First-principles data

formula; symmetry; case; functional; result
BaZn2As2; P-3m1; -2% biaxial strain in the (0001) plane; DFT-r2SCAN; "median ħω of optical transitions 3.658 eV; strain energy 7.527 meV per atom; average of the two in-plane principal stresses (tension taken as positive) -2.624 GPa"
C28H16N2; C2/c; +2.4% shear strain between [010] and [001]; HSE06+D3(BJ); computed band gap 2.17 eV